Task: estimate the ωB97M-V//ωB97X-D3(BJ) result for the gas-phase reaction Hf(CH3)2Cp2 + cyclo[NHSiH2NHSiH2] → Hf(cyclo[NSiH2NHSiH2])(CH3)2Cp + CpH (second reactant: a molecular model of a silazane ring of two Si; surface modeled: silicon nitride) (remark: not checked against measurements; a structure keeps a stray imaginary mode).
Answer: activation enthalpy at 298 K (from separated reactants, singlet path) 123.2 kJ/mol

Task: estimate the RPBE//rev-vdW-DF2 result for AlH(CH3)Cl adsorbed on the Al-terminated Al3Ta(110) surface (remark: the same calculation in rev-vdW-DF2 missed its lab check on binding energies).
Answer: harmonic free energy of adsorption at 10 Pa (200 °C) 0.02 eV, harmonic free energy of adsorption at 10 Pa (300 °C) 0.29 eV and harmonic free energy of adsorption at 10 Pa (400 °C) 0.56 eV

Q: What does r²SCAN ΔSCF give for an O atom (of a hydroxyl; neighbours Zn at 2.02 Å (which has 4 O), Ga at 2.14 Å (6 O), In at 2.28 Å (5 O); H at 0.972 Å; 0.97 Å from the defect) at interstitial H (charge +1; as a hydroxyl; nearest metals Zn at 2.4 Å, Zn at 2.5 Å, Ga at 2.6 Å, Zn at 2.7 Å and In at 2.7 Å) in amorphous multicomponent oxide with In, Ga and Zn cations in a mole ratio of 1:3:2 (remark: a learned potential made the glass; without the cell's charged background, about 0.2 eV higher per unit of positive charge)?
A: The core-level O 1s binding-energy shift (relative to its element's mean in the defect-free film) is 1.50 eV.

Q: What does HSE06 on r²SCAN+rVV10 geometries give for wurtzite AlN with Sc on 16.7% of the cation sites (stress-free, one quasi-random Al40Sc8N48 cell, lowest unconstrained path found for polarization reversal in 48 formula units)?
A: The computed band gap (at the transition state) is 4.71 eV.

Task: estimate the RPBE result for the Σ17(334)[1-10] STGB in rocksalt TiN (remark: not checked against measurements).
Answer: grain boundary energy 2.006 J/m²

Task: estimate the r²SCAN with HSE06 band edges result for Nb on Si's site in zinc-blende GeSi (F-43m) (remark: less sure for a partly filled d or f shell).
Answer: transition level above valence band (0/-1) 0.50 eV and transition level below conduction band (0/-1) 0.59 eV

Q: What does LAK on r²SCAN geometries give for an In atom (neighbours O at 2.03, 2.10, 2.13, 2.24 and 2.25 Å; nearest metal Ga at 3.04 Å; 2.37 Å from the defect) at an O vacancy (charge +1; the missing O was bonded to 3 In and 1 Zn; nearest metals Zn at 1.8 Å, In at 2.2 Å, In at 2.4 Å, In at 2.5 Å and Zn at 3.0 Å) in amorphous form of InGaZnO4 (remark: a learned potential made the glass; this form is never the stable one in HSE06)?
A: The net s spin on the atom (in its PAW sphere) is 0.002 electrons, the net p spin on the atom (in its PAW sphere) is 0.001 electrons and the net d spin on the atom (in its PAW sphere) is 0.003 electrons.

Task: estimate the r²SCAN+rVV10 result for P42/nmc HfO2 containing 12.5 cation% Gd, 6.25 cation% Ce and compensating vacancies on 3.12% of O sites (stress-free, one quasi-random Hf26Gd4Ce2O62 cell) (remark: the tetragonal cell is distorted, and is tetragonal only on average).
Answer: effective coordination number of Gd 7.2, mean bond length of Gd 2.339 Å, effective coordination number of Hf 6.6, mean bond length of Hf 2.131 Å, effective coordination number of Ce 7.4 and mean bond length of Ce 2.329 Å